DFT results

At the DD-RSH-CAM level, tin substituting for indium in GaInZn3O6 in R3m, no. 160 shows a donor level (1+/0) above E_v of 4.18 eV and a donor level (1+/0) below E_c of 0.03 eV.

At the DD-RSH-CAM level, an interstitial hydrogen atom in TaKS5 in P2_1/c, no. 14 shows a transition level (1+/1-) above E_v of 1.47 eV and a transition level (1+/1-) below E_c of 1.51 eV.